r2SCAN ΔSCF on r2SCAN+rVV10 geometries predicts that a C atom (in C8H25N4Sn; bonded to 3 H and N; one of 8 alike) of reacted Sn(NMe2)4 (turned into C8H25N4Sn (with H from the slab, on Hf and O)) on hydroxylated monoclinic HfO₂ (001) facet with 7.6 μ-OH groups per nm² (adsorbed at an areal density of 0.95/nm²) (remark: not checked against measurements; other products may be lower) has a XPS chemical shift of C 1s relative to carbon bonded to 3 H and N in gaseous tetrakis(dimethylamino)tin of -0.04 eV, an initial-state component of the C 1s chemical shift with respect to C with one N and 3 H neighbours in tetrakis(dimethylamido)tin(IV) vapour of 0.84 eV and a ΔBE_FS(C 1s) vs. C bonded to 3 H and N in gas-phase Sn(N(CH3)2)4 of -0.88 eV. RPBE ΔSCF on r2SCAN+rVV10 geometries gives a C atom (bonded to 3 H and N; one of 8 alike) of intact adsorbed Hf(NMe2)4 on bare Ru(0001) (coverage 0.99 per nm²) (remark: not checked against measurements) a core-level C 1s binding-energy shift (relative to C bonded to 3 H and N in gaseous Hf(NMe2)4, a mean over 8 such atoms, after adding the adsorbate-free surface's work function) of -0.53 eV.